Formula & Theory & Remark & Result \\
\hline
a single Al adatom at an A step (with a square microfacet) of Zr(0001) & transition-state theory on PBEsol & the same calculation in r2SCAN+rVV10 missed its lab check on barriers; the prefactor is assumed, and may be tenfold off & exchange-mediated step-descent rate per path, 25 °C 6.2e+10 s⁻¹; exchange-mediated step-descent rate per path, 100 °C 1.4e+11 s⁻¹ \\
single antimony adatom at an A-type step, with its square microfacet, on Ru(0001) & transition-state theory on r²SCAN+rVV10 with PBEsol's prefactor & this method missed its lab check on barriers; the program warned about an electronic state; the slab's magnetism may be an artefact; the prefactor is assumed, and may be tenfold off & exchange-mediated step-descent rate per path, 25 °C 0.011 s⁻¹; exchange-mediated step-descent rate per path, 100 °C 8.2 s⁻¹; exchange-mediated step-descent rate per path, 250 °C 15000 s⁻¹; exchange-mediated step-descent rate per path, 400 °C 950000 s⁻¹ \\